DFT results

## Mn7S3Te4 in Imm2
BLYP results
remark: not the ground state; doubtful: it includes the strain energy of another functional's geometry
enthalpy of formation: -0.36 eV per atom

## InVSe2 in P-6m2, +1.5% shear deformation between [0001] and [1-100]
r²SCAN results
N(E) within ~0.2 eV of E_F: 0.553 states/eV per atom
average Fermi velocity: 3.573 10⁵ m/s
strain energy per atom: 0.201 meV per atom
σ_shear: 0.193 GPa

## GaBAs2 in R3m
AM05 results
remark: without LO-TO splitting
highest optical phonon frequency at Γ: 641 cm-1

## 211 MAX phase Ti2AlC
r²SCAN+SOC results
volume per atom: 13.9 Å³/atom

## Zr3S2Se2Te2 in C2/m
HSE06+D3(BJ) results
enthalpy of formation: -1.46 eV per atom

## Pd3Cd2 in I4/mmm
LAK results
remark: doubtful: it includes the strain energy of another functional's geometry
enthalpy of formation: -0.32 eV per atom

## CuAg in P-6m2, with the lattice vectors of PdAg
EAM (force field) results
remark: without LO-TO splitting
highest optical phonon frequency at Γ: 166 cm-1

## Rb2LaBiTeS3 in Pm
HSE06 results
calculated electronic band gap: 2.70 eV

## Al5N2P2Sb in R3m, with the lattice vectors of Ga5N2P2Sb
r²SCAN results
mean nearest-neighbour (NN) spacing: 2.139 Å
average distance from the Al site to its first coordination shell: 2.190 Å

## SnPtS2Se2 in C2/m
rVV10 results
K_0: 38 GPa

## BaSr2Zn in I4/mmm
r²SCAN+SOC results
N(E) within ~0.2 eV of E_F: 0.957 states/eV per atom

## MgGa2HfO6 in R3, +1.2% uniaxial strain along [11-20]
r²SCANh+SOC results
calculated lowest direct bandgap: 5.254 eV

## KTiF2Cl2 in P4/mmm
HSE06 results
calculated electronic band gap: 0.00 eV

## AgCuSb2S4 in I-42m
PBEsol results
volume per atom: 20.9 Å³/atom

## BaCaO4 in Cmmm
PBEsol results
mean electronic dielectric constant ε_∞: 3.631
mean long-wavelength refractive index: 1.906

## SrMgCd2Zn2 in P-3m1
PBEsol results
ρ(300 K): 15.5 μΩ·cm

## CaCdAg4S4 in C2/m
HSE06 results
calculated lowest direct bandgap: 0.977 eV

## SrNbO3 in R-3c
rSCAN results
N(E) within ~0.2 eV of E_F: 0.264 states/eV per atom

## B2NP in P-4m2, +2% uniaxial strain along [001]
r²SCAN results
lattice parameter along the a axis: 2.891 Å
lattice constant c: 4.219 Å
mass density: 3.136 g/cm^3
mean nearest-neighbour (NN) spacing: 1.744 Å
shortest B–neighbor distance in the first coordination shell: 1.693 Å
maximum first-shell bond length around boron: 1.897 Å

## Na3MnH6 in R-3, -2.4% (11-20) biaxial strain
AM05 results
net spin moment: 0.20 μ_B/atom

## In2AlBAs4 in Amm2, +0.75% (001) biaxial strain
r²SCAN+rVV10 results
volume per atom: 22.9 Å³/atom

## Al3PAsSb in C222, on the lattice of Ga3PAsSb
CAM-B3LYP results
calculated electronic band gap: 4.14 eV

## RbKZn2Sb2 in P-3m1
vdW-DF3-opt2 results
enthalpy of formation: -0.41 eV per atom

## LaAgAlSi2 in I4mm
HSE06 results
volume per atom: 20.0 Å³/atom

## TiZnAl in P-6m2, with the lattice vectors of TiZnGa
HSEsol results
calculated electronic band gap: 0.00 eV

## Pd7Zn in Fm-3m
MS0 results
N(E) within ~0.2 eV of E_F: 1.379 states/eV per atom

## Cd4Zn2S3Se3 in P3m1
HSE06 results
calculated lowest direct bandgap: 1.722 eV

## RuIr2 in P-3m1
r²SCAN results
remark: without LO-TO splitting
highest optical phonon frequency at Γ: 236 cm-1

## SrRhGe3 in I4mm, P = 7.5 GPa
vdW-DF2 results
N(E) within ~0.2 eV of E_F: 0.377 states/eV per atom

## Cu2CdSiSe3Te in Cm
r²SCAN+D3(BJ) results
calculated electronic band gap: 0.69 eV

## NbIr2Cu in P4/mmm
SevenNet-0 (machine-learned potential) results
second-order elastic constant C44: 50.90 GPa
ν_VRH: 0.406
polycrystalline P-wave velocity: 4.732 km/s
isotropic aggregate V_S: 1.882 km/s
Debye temperature derived from elastic moduli: 258.5 K

## Sc2InYN4 in P2/m
LDA results
volume per atom: 12.0 Å³/atom